Simulation summary

* sinoite (disilicon dinitride oxide), O_N, charge 0, spin 1/2, about C1 symmetry, nucleus: N with 3 Si at 1.73 to 1.74 Å, 2.67 Å from the atom with the most spin: HSE (remark: this charge is never the stable one) isotropic ¹⁴N hfcc 8.47 MHz, ¹⁴N anisotropic hyperfine constant b (A∥ = a + 2b) 2.54 MHz, ¹⁴N nuclear quadrupole coupling constant -1.99 MHz, quadrupole asymmetry parameter 0.04, spin-up minus spin-down electron count in the atom's Voronoi cell 0.057 electrons, s-orbital spin population in the atom's PAW sphere 0.003 electrons
* rutile-structured TiO2, (110) film strained 25% of the way to the lattice of WO2, space group Imma, the ideal rutile cell's axes a ≤ b: r2SCAN+rVV10 (remark: this method missed its lab check; r2SCAN+rVV10 missed a lab check of how strain shifts anatase's soft mode; undoped rutile TiO2 comes out much too soft) soft-mode frequency along the a axis 104 cm-1, frequency of the b-polarised soft phonon 104 cm-1, wavenumber of the soft transverse optical phonon polarised along c 100 cm-1, a-axis soft-mode contribution normalized to the a-axis ionic dielectric constant 0.19, fraction of the b-axis ionic permittivity due to the soft mode 0.19, fractional soft-mode contribution to ε_ion along c 0.20
* the gas-phase reaction Al(CH3CH(CH2)CH3)2F → Al(CH3CH(CH2)CH3)(CH3CHCH2)F + CH3: a collision-limit estimate on ωB97M-V//PBE0-D3(BJ) with Lindemann falloff (remark: not checked against measurements) decadic logarithm of the maximum rate coefficient in s⁻¹ at 300 °C in 100 Pa of N2 -10.8
* a-Ga-Zn-O (cation ratio Ga:Zn = 1:1), O atom (of a hydroxyl; neighbours Ga at 1.86 Å (which has 4 O), Zn at 2.14 Å (5 O); H at 0.979 Å; 0.98 Å from the defect) at interstitial H (charge -1; as a hydroxyl; nearest metals Ga at 2.3 Å, Zn at 2.5 Å, Zn at 2.8 Å, Zn at 2.9 Å and Zn at 3.0 Å): LAK on r2SCAN geometries (remark: such values missed their lab check; a learned potential made the glass; metals trap two of the electrons, and in HSE06 such forms are almost never as stable as charge +1; includes a lasting rearrangement of the glass) ¹⁷O QCC (C_Q) 6.68 MHz, η (EFG) 0.76